First-principles data

When CuRhTi (I4mm, tetragonal) is calculated with r2SCAN+SOC, the density of states within about 0.2 eV of the Fermi level is 0.395 states/eV per atom and the mean Fermi velocity is 3.154 10⁵ m/s. When GaHf6P2(10-10) (P-62m, hexagonal) (18.5 Å slab) is calculated with SOGGA, the density of states within about 0.2 eV of the Fermi level is 0.665 states/eV per atom. When GaMg2Ca3(100) (Cmmm, orthorhombic) (8.0 Å slab) is calculated with TASK, the density of states within about 0.2 eV of the Fermi level is 0.651 states/eV per atom. When SnAuBa (P6_3/mmc, hexagonal) is calculated with PBEsol, the density of states within about 0.2 eV of the Fermi level is 1.040 states/eV per atom, the shear modulus (Hill average) is 16.61 GPa, the Young's modulus (Hill average) is 44.60 GPa, the elastic constant C11 is 90.89 GPa, the elastic constant C12 is 60.29 GPa and the elastic constant C13 is 29.91 GPa. When Cu5PtSc6(010) (Cmmm, orthorhombic) (13.6 Å slab) is calculated with r2SCAN, the density of states within about 0.2 eV of the Fermi level is 0.739 states/eV per atom. When β-dichromium nitride(10-10) (P-31m, trigonal) (16.3 Å slab) is calculated with HSE12s (remark: doubtful: the cells may be in different spin or electronic states, so their differences needn't come from the stated change), the density of states within about 0.2 eV of the Fermi level is 0.351 states/eV per atom. When AgW(100) (Cmme, orthorhombic) (4.7 Å slab) is calculated with LDA, the density of states within about 0.2 eV of the Fermi level is 0.697 states/eV per atom. We ran optB88-vdW on a two-dimensional (2D) nanosheet of TaHfSe2Te2 (P2/m, monoclinic) (2-layer-thick film) and found that its density of states within about 0.2 eV of the Fermi level is 0.462 states/eV per atom. When Au2NiMg4(10-10) (R-3m, rhombohedral) (5.2 Å slab) is calculated with r2SCAN+rVV10, the density of states within about 0.2 eV of the Fermi level is 0.452 states/eV per atom. We ran LDA on ordered IrIn0.2Ga0.8 (P4/mmm, tetragonal) and found that its density of states within about 0.2 eV of the Fermi level is 0.282 states/eV per atom. We ran PBEsol on Ni2Hf2Mg(100) (P4/mbm, tetragonal) (3.6 Å slab) and found that its density of states within about 0.2 eV of the Fermi level is 0.863 states/eV per atom. We ran BEEF-vdW on IrCs2ClBr5(100) (I4mm, tetragonal) (7.4 Å slab) and found that its density of states within about 0.2 eV of the Fermi level is 0.848 states/eV per atom, its spin polarisation near the Fermi level is -88.30 % and its largest spin moment on one atom is 0.588 μB. We ran r2SCAN+rVV10 on a sheet of MnGeTe3 (R-3) (2 layers) and found that its density of states within about 0.2 eV of the Fermi level is 0.418 states/eV per atom, its spin polarisation near the Fermi level is 99.86 % and its largest spin moment on one atom is 4.278 μB. When NiTiGeSi(100) (Pmn2_1, orthorhombic) (7.7 Å slab) is calculated with r2SCAN, the density of states within about 0.2 eV of the Fermi level is 0.458 states/eV per atom. We ran PBEsol on a (100) film of SrAu2Al2 (about 9 Å thick (on the ordered crystal's own axes), with Ga for the outermost Al) and found that its density of states within about 0.2 eV of the Fermi level is 0.619 states/eV per atom. We ran PBEsol on GaPt2Si(001) (P2_1/m, monoclinic) (18.7 Å slab) and found that its density of states within about 0.2 eV of the Fermi level is 0.301 states/eV per atom.